* the aqueous equilibrium [In(H2O)6]³⁺ + C2H6O2 ⇌ [In(C2H6O2)(H2O)5]³⁺ + H2O, ligand, in any protonation state: ethylene glycol: r²SCAN-D4/SMD//B3LYP-D4 with 12 explicit outer waters (remark: the same calculation in ωB97M-V/SMD missed its lab check; the method's mean absolute error on like measurements is 1.9 log units; a species may have a lower form) log10 of the binding constant at 25 °C -1.1
* clean (111) surface of platinum, reaction [C5H6O2]H* + MoCl5 → [C5H6O2]MoCl4* + HCl at a full inhibitor layer of acetylacetone (enol) (bound by Hacac → C5H7O2* + ½ H2; 2.4 per nm²), supercell area 1.67 nm², p_gas = 10 Pa: transition-state theory on r²SCAN+rVV10 (remark: not checked against measurements; with estimated vibrations) Arrhenius activation energy of the reaction from the adsorbed state (400 °C) 0.84 eV, log10 of the prefactor of the reaction from the adsorbed state in s⁻¹ (400 °C) 13.2, log10 of the rate constant of the reaction from the adsorbed state in s⁻¹ (400 °C) 6.9, log10 of the reverse rate constant in s⁻¹ (400 °C) 10.2, Arrhenius activation energy of desorption of the gaseous product (400 °C) 0.37 eV, log10 of the prefactor of desorption of the gaseous product in s⁻¹ (400 °C) 15.6
* O vacancy whose neighbors include 2 N in place of 2 O, near the interface of a-HfO2 on a-In2O3, depth in a-HfO2 = 2.0 Å, relative to interface 1: HISS (remark: one site in one model; the same calculation in HSE06 missed its lab check) transition level above valence band of amorphous In2O3 (+2/0) 2.75 eV
* the gas-phase reaction [Nb(NMe2)5]2 → 2 Nb(NMe2)5: r²SCAN-D4//PBE0-D3(BJ) (remark: not checked against measurements; the dimer is a loose pair) dissociation enthalpy at 298 K 26.2 kJ/mol
* HfSiO4 [I41/amd], N on O's site, charge +2, spin 1/2, about C1 symmetry, nucleus: Si with 4 O at 1.60 to 1.77 Å, 2.57 Å from the atom with the most spin: PBEsol on HSE06 geometries (remark: a lower, rearranged state exists) net spin on the atom (in its Voronoi cell) 0.012 electrons
* rutile TiO2 with 4 Ti replaced by Ga and 2 oxygen vacancies in a supercell of 8 formula units, lowest in energy of the configurations sampled, zero-stress P1 structure, undistorted rutile axes a ≤ b, monodomain at 0 K with strain held fixed: LDA (remark: the same calculation in r2SCAN+rVV10 missed its lab check; the rutile cell is probably only metastable; undoped rutile TiO2 comes out much too soft) permittivity between fields of ±1 MV/cm (along a) 30.3, polarization induced by 1 MV/cm (along a, in the stiffer sense) 2.53 μC/cm², energy density stored at 1 MV/cm (along a, in the stiffer sense) 1.25 J/cm³, polarization induced by 1 MV/cm (along a, in the softer sense) 2.66 μC/cm², energy density stored at 1 MV/cm (along a, in the softer sense) 1.35 J/cm³
* free-standing Hf0.5Zr0.5O2 slab (parent phase: antipolar orthorhombic Pbca, orientation: (010), cation layers: 6), indices in the a, b, c = 10.0, 5.2, 5.1 Å setting, Hf/Zr alternating plane by plane, adsorbate-free: r²SCAN+rVV10 (remark: not checked against measurements) effective coordination number in cation layer 1 (counted from the face with the higher vacuum level) 5.1, effective coordination number in cation layer 2 (counted from the face with the higher vacuum level) 6.7, effective coordination number in cation layer 3 (counted from the face with the higher vacuum level) 6.9, effective coordination number in cation layer 4 (counted from the face with the higher vacuum level) 6.8, effective coordination number in cation layer 5 (counted from the face with the higher vacuum level) 6.8, effective coordination number in cation layer 6 (counted from the face with the higher vacuum level) 5.0
* the gas-phase dissociation ClF4⁻ → ClF3 + F⁻: ωB97M-V//ωB97X-D3(BJ) (remark: not checked against measurements) dissociation energy at 0 K 2.47 eV
* O-precovered Ru(0001) (0.25 ML, hcp sites, 2×2), surface O atom (bonded to Ru, and to 2 Si of the adsorbate; 1.0 Å above the adsorbate-free surface's top heavy atom) beside reacted trisilylamine (split into H4NSi3 (on O and Ru) and 5 × H (on Ru)), adsorbed at an areal density of 0.99/nm²: r²SCAN on r²SCAN+rVV10 geometries (remark: other products may be lower) Bader charge of O (ground state) -1.52 e, Bader charge of O (with the core hole, counting its charge) -0.95 e
* Co(CO)3(NO) adsorbed on fluorinated α-Al2O3(0001), with 15.3 bridging F per nm², coverage 0.73 per nm², intact: rev-vdW-DF2//r²SCAN+rVV10 (remark: not checked against measurements) adsorption energy (negative if bound) -0.31 eV
* clean AlAs(110) surface, reaction Be (adatom) + Al (top layer) → Be (top layer) + Al (adatom) (an adatom's exchange into the top layer), A = 1.36 nm² per surface cell: rev-vdW-DF2//r²SCAN+rVV10 (remark: not checked against measurements) activation barrier 0.45 eV, reverse barrier 0.77 eV
* diffusion of the Al vacancy along the coincidence interface of RhAl(110) with O-terminated α-quartz SiO2(0001), matched at 10:6 surface cells, rotated by 0°, SiO2 strained by 0.9% and -1.1%: GGA-PBEsol (remark: the same calculation in r2SCAN missed its lab check; an idealized interface; metastable, as the host can rebuild around the defect) migration barrier (along [001]) 1.48 eV, migration barrier (along [1-10]) 2.14 eV, migration barrier in the easiest direction minus the bulk's -0.67 eV, migration barrier in the easiest direction minus the bulk's, plus the segregation energy 0.47 eV
* bare CoSi2(111), ending in a Si-Co-Si trilayer, Cl atom (in Cl3Hf; bonded to Hf, and to Si of the surface; one of 2 alike) of reacted HfCl4 (split into Cl3Hf (on Co and Si) and Cl (on Co and Si)), coverage 0.91 per nm²: PBEsol ΔSCF on r²SCAN+rVV10 geometries (remark: its lab check passed, but had no case like this; other products may be lower) core-level Cl 2p3/2 binding energy (from the Fermi level, calibrated to one measured line) 198.85 eV
* gas-phase dissociative electron attachment e⁻ + iPrOH → OiPr⁻ + H, parent molecule: isopropanol: B2GP-PLYP-D3(BJ)//ωB97X-D3(BJ) (remark: not checked against measurements) thermochemical threshold energy at 0 K 2.62 eV
* cluster of 4 Al atoms on freestanding single-layer MoS2 with one S vacancy per 16 top-layer S sites, without surface reaction: r²SCAN+rVV10 (remark: this method missed its lab check; the flat form isn't level) energy of the heaped or upright form less the flat-lying form -0.55 eV
* porous OSG low-k dielectric (SiCOH) with Si:CH3 = 3:2 (represented by Si27C18O45H54), reaction Si-O + HCl → Si-Cl + H-O of one molecule with one Si-O bond, attack on Si bonded to 3 O and 1 C, cleaving one typical 1.62 Å bond to O that bridges 2 Si at 150°: transition-state theory on r²SCAN+rVV10 (remark: not checked against measurements; the glass is a bond-switching model; rough, as the saddle's unstable mode wasn't resolved; no tunnelling or back reaction) log10 of the prefactor in s⁻¹ (including the zero-point term, 900 °C) 11.2
* amorphous HfO2 with 6.7 OH/nm², bis(cyclopentadienyl)dimethylhafnium adsorbed on a full inhibitor layer of acetic acid (bound by AcOH + OH* → C2H3O2* + H2O; 6.7 per nm²), less one molecule per cell,, A = 1.19 nm² per cell: transition-state theory on optB88-vdW//r²SCAN+rVV10 (remark: not checked against measurements; one patch of a glass that a learned potential made; with estimated vibrations) Arrhenius activation energy of molecular desorption (250 °C) 0.81 eV, log10 of the rate constant of molecular desorption in s⁻¹ (150 °C) 8.1, log10 of the rate constant of molecular desorption in s⁻¹ (250 °C) 10.0, log10 of the rate constant of molecular desorption in s⁻¹ (350 °C) 11.2
* a-InGaZnO (In:Ga:Zn = 3:1:1) with one O atom replaced by F, replacing O that was bonded to In at 2.12, 2.24, 2.34 and 2.37 Å, Fermi energy at the conduction band edge, with respect to ½F2 and ½O2: HSE (remark: a learned potential made the glass; not checked against measurements; one site in one model; the ion has left its site, so it's more like an interstitial near a neutral vacancy) formation energy (charge -1) 0.74 eV
* a-InGaZnO4 at a low density of 5.24 g/cm³, Zn atom (neighbours O at 1.93, 1.95 and 2.03 Å; H at 1.85 Å; nearest metal In at 2.96 Å; 1.85 Å from the defect) at an O vacancy holding one H (charge +1; as H on metal; the missing O was bonded to 1 In and 2 Zn; nearest metals In at 1.9 Å, Zn at 2.2 Å, Zn at 2.3 Å, Zn at 3.3 Å and In at 4.1 Å): HSE06 on r²SCAN geometries (remark: such values missed their lab check; a learned potential made the glass; includes a lasting rearrangement of the glass) quadrupole coupling C_Q of ⁶⁷Zn 31.4 MHz, field-gradient asymmetry η 0.50
* amorphous Ga2O3, O atom (bonded to 3 Ga; 2.16 Å from the defect) at an O vacancy holding one H (charge +1; as H on metal; the missing O was bonded to 3 Ga; nearest metals Ga at 1.8 Å, Ga at 2.0 Å, Ga at 2.3 Å, Ga at 3.1 Å and Ga at 3.2 Å): r²SCAN (remark: not checked against measurements; a learned potential made the glass; without the cell's charged background, about 0.2 eV higher per unit of positive charge; with the core hole its sign may differ) initial-state O 1s binding-energy shift (relative to its element's mean in the defect-free film) 0.23 eV, initial-state O 1s binding-energy shift (relative to the same atom without the defect) -0.06 eV
* aluminum–indium neutral-atom pair in isolation, lowest-energy electronic state found: scalar-relativistic r²SCAN energy of the next electron configuration found above the lowest (1.4 Å apart) 0.93 eV, energy of the next electron configuration found above the lowest (2 Å apart) 0.98 eV, energy of the next electron configuration found above the lowest (2.2 Å apart) 0.87 eV, energy of the next electron configuration found above the lowest (2.4 Å apart) 0.46 eV
* Ca5Pt2 [C2/c], r2SCAN-relaxed structure, b < c < a: r²SCAN + Boltzmann transport with a constant relaxation time (remark: this method missed its lab check on Hall coefficients for a constant mean free path) ordinary weak-field Hall coefficient at 295 K (negative if electron-like) (averaged over directions) -2.83 ×10⁻¹⁰ m³/C
* gaseous AlF3(CO), name: carbonyltrifluoroaluminium: r²SCAN-D4//ωB97X-D3(BJ) (remark: not checked against measurements; DFT may falsely share the charge between the ion's pieces) adiabatic ionization energy (the cation is in loosely held pieces) 12.49 eV
* O at an interstitial site in amorphous In-Ga-Zn oxide (In:Ga:Zn = 2:1:1 at. ratio), peroxide site, distances for charge 0: r(In–O_a) = 2.12, 2.22 Å, r(Zn–O_b) = 2.01 Å, r(In–O_b) = 2.16 Å: r²SCAN (remark: a learned potential made the glass; not checked against measurements, and a related check on crystals missed; a single hole may be bound too weakly; one site in one model) transition level below conduction band (0/-1) -0.22 eV, transition level below conduction band (-1/-2) 0.51 eV, transition level above valence band (0/-1) 1.39 eV, transition level above valence band (-1/-2) 0.67 eV
* O_i at the (131) twin boundary in TiSi2 (C54), areal solute density 2.74 atoms/nm², lattice parameters ordered a < b < c: PBEsol + Landauer transport (remark: the same calculation in r2SCAN missed its lab check on pure metals' clean boundaries; may not be converged) specific resistance added to the clean boundary's -0.13 fΩ m², specific resistance 1.79 fΩ m², mean electron reflection probability 52.7 %, Landauer conductance per area 0.2945 ×10¹⁵ S/m²
* gaseous P(O)H⁺, doublet, cation of: hydridooxophosphorus: ωB97X-D3(BJ) Hirshfeld charge on the P atom 0.87 e, Hirshfeld charge on the O atom -0.04 e, Hirshfeld charge on the H atom 0.17 e, Hirshfeld spin population on the P atom 0.39, Hirshfeld spin population on the O atom 0.41, Hirshfeld spin population on the H atom 0.20
* the reaction CHCHC* → C2H2* + C* on Al-terminated θ-CuAl2(001): rev-vdW-DF2 C-C distance in the transition state (breaking bond) 2.19 Å, magnitude of the transition state's imaginary frequency (rigid slab) 134 cm-1, net Bader charge on the adsorbate in the transition state -3.93 e, zero-point correction to the forward barrier -0.08 eV
* initially bare InP(110), after adsorbing 8.2 F per nm², reaction F(g) → F(surface), 1.47 nm² cell: rev-vdW-DF2//r²SCAN+rVV10 (remark: r2SCAN+rVV10 missed its lab check on metals; a rebuilt layer, which a real surface needn't reach) mean reaction energy (from zero up to this coverage) -4.49 eV
* a-Si3N4 with an areal density of 4.3 per nm² for NH2 and 4.3 per nm² for NH, bis(2,4-dimethylpentadienyl)ruthenium adsorbed, supercell area 1.16 nm², p_gas = 10 Pa: transition-state theory on HSE06-D3(BJ)//r²SCAN+rVV10 (remark: not checked against measurements; one patch of a glass that a learned potential made; the slab has a lower form) log10 of the equilibrium fractional coverage by the intact molecule, ignoring reactions (250 °C) -4.9
* SiO2(101) surface in the α-cristobalite phase with a silanol number of 4.9 OH/nm² (single silanols), etch step (*O)SnF3 + HF(g) + H2O(g) → *OH + H2O(g) + SnF4(g) (HF breaking the last Sn-O back bond, with H2O as the proton's relay; once the site has reacted with 2 HF; Sn in place of the reacting Si atom; the site also has a dative bond to *OH), simulation cell of 1.63 nm²: rev-vdW-DF2//r²SCAN+rVV10 (remark: r2SCAN+rVV10 missed its lab check on barriers; a barrierless path may exist; a better way to the gas may need less; a higher saddle may lie on the way; a lower adsorbed state, with the proton already passed, may exist; a proton is already shared or passed in the adsorbed state; other bonds change too; the saddle covers only a later part of the step) overall barrier (largest rise from any state to a later one, desorption included) 2.52 eV
* gas-phase reaction Mo(PhEt)2 → Mo(PhEt) + PhEt, PhEt: ethylbenzene: RPBE//PBE0-D3(BJ) (remark: not checked against measurements) reaction enthalpy at 298 K 269.8 kJ/mol
* RuAl [Pm-3m], in shear on (110) along [001], other stresses relaxed: GGA-PBEsol (remark: the same calculation in r2SCAN missed its lab check; in r2SCAN an instability sets in before the peak) ideal shear strength (first peak of the true stress) 18.6 GPa